Cs$_3$F$_6$Rh in C2/m | SevenNet-0 (machine-learned potential) | formation enthalpy: -2.34 eV atom⁻¹
AlB$_4$N$_5$ in I$\bar{4}$ | TPSS | formation enthalpy: -1.09 eV atom⁻¹
Fr4HgP2 in R-3m | PBEsol | formation enthalpy: -0.31 eV atom⁻¹
Sn2Cd3STe4 in C2/m | SevenNet-l3i5 (machine-learned potential) | formation enthalpy: -0.32 eV atom⁻¹
LiZn2AlSe4 in I-4, No. 82 | r2SCAN+D3(BJ) | formation enthalpy: -1.03 eV atom⁻¹
CrSe$_4$Zr in P2/m | OFR2 (remark: doubtful: it includes the strain energy of another functional's geometry) | formation enthalpy: -0.97 eV atom⁻¹
Al5InSb2As4 in P3m1 | revTPSS | formation enthalpy: -0.26 eV atom⁻¹
Pb$_3$S$_2$Sn$_3$Te$_4$ in P4mm | PET-OMat-S (machine-learned potential) | formation enthalpy: -0.36 eV atom⁻¹